Simulation summary

Au1 Te2 Y6 (Pnma, no. 62)
functional: r²SCAN+rVV10
stiffness coefficient c55: 21.5 GPa

RhPd3In4 (P4/mmm)
functional: r2SCAN
stiffness coefficient c12: 126 GPa

Rh1 Ru1 Se4 Ti1 (Cm, no. 8)
functional: r2SCAN
stiffness coefficient c46: 3.5 GPa

La3 N2 (P-3m1, no. 164)
functional: r²SCAN+rVV10
stiffness coefficient c44: 4.9 GPa
stiffness coefficient c14: -1.6 GPa